[PBEsol] AgCrTi₂(110) (P4/mmm), thickness t = 6.4 Å: calculated band gap = 0.0 eV